Calculated properties

At the r2SCAN level, rhombohedral MnCa4O6 (R-3c, No. 167) shows a computed Eg^dir of 3.06 eV.
At the r2SCAN+rVV10 level, triclinic Tl3AsTe3 (P1, No. 1) shows an εs of 30.
At the PBE level, rhombohedral GaPtRh3Si3 (R3, No. 146) shows a formation energy of -0.7 eV/atom.
At the r2SCAN+rVV10 level, trigonal Bi4Pd3K (P-3m1, No. 164) shows a majority-minus-minority spin polarisation of the current of 0.0 %, a root-mean-square band velocity at EF of 6.42 10⁵ m/s, a smallest principal plasma frequency of 1.83 eV, a ρλ of 20.6 10⁻¹⁶ Ω m², a (ρλ)_min (best transport axis) of 15.0 10⁻¹⁶ Ω m² and a ρ0λ along the worst transport axis of 79.9 10⁻¹⁶ Ω m².
When CaBe2Ge2 (CaBe2Ge2 type, P4/nmm) is measured, the density is 4.21 g/cm³ (X-ray diffraction). According to r2SCAN, CaBe2Ge2 (I4/mmm) has a crystallographic density Dx of 4.22 g/cm³, an energy above the convex hull of competing phases of 45 meV per atom, a cohesive energy of 3.78 eV/atom and a DOS at the Fermi level of 0.20 per eV per atom.
At the HSE06 level, rhombohedral KCN (R3m, No. 160) shows an optical permittivity ε_opt of 2.18, a lowest zone-centre optical mode frequency of 83 1/cm and a highest zone-centre phonon wavenumber with the longitudinal-optical (LO) correction of 2179 1/cm.
At the isotropic Eliashberg theory in PBEsol level, ZrSiS (P4/nmm) shows an isotropic Migdal–Eliashberg critical temperature of 0.0 K.
At the r2SCAN level, hexagonal Ni2Sr (P6/mmm, No. 191) (element: Ni) shows a mean screening shift of the Ni 2p3/2 core level of -0.24 eV.
At the r2SCAN level, orthorhombic NbKS3 (Cmc21, No. 36) shows a cell volume per atom of 28 Å^3/atom.
According to r2SCAN, monoclinic SnLa2CaO6 (P21/c, No. 14) has a computed E_gap of 4.8 eV.
At the HSE06 level, BiSbTeS2 (R-3m) shows a computed Eg^dir of 1.20 eV.
At the optB86b-vdW level, tetragonal MoTaSe (P4/nmm, No. 129) shows a cell volume per atom of 18 Å^3/atom.